Simulation summary

crystal	symmetry	system	theory	result
V2CPb	No. 194	-	DFT-HSE06	bulk modulus B_0 134 GPa
GeNb3C3Sn	No. 25	+1.5% biaxial strain parallel to (001), zero out-of-plane strain	r²SCAN+SOC	average DOS within approximately ±0.2 eV of the Fermi level 0.463 states/eV per atom